Calculated properties

GaN/Si<sub>3</sub>N<sub>4</sub> heterostructure formed on the polar surfaces of GaN, model's only N atom bonded to two Si in the amorphous Si3N4 in a stack; PBEsol on HSE06 geometries (remark: atoms' shifts narrowly missed their lab check; one small model of the interface; includes this model's interface dipole); initial-state N 1s binding-energy shift (relative to the mean line inside the GaN): -1.55 eV